First-principles data

monoclinic Ca2Pd2TeSeO12 [C2, monoclinic]
functional: r²SCAN+D3(BJ)-ATM
average electron effective mass: 2.76 m0

hexagonal K4Na2AsBi [P-6m2, hexagonal], substitutional Sn impurity at the Bi site, 1 out of 4
functional: BLYP
remark: doubtful: it includes the strain energy of another functional's geometry
substitution energy E_sub: 1.3 eV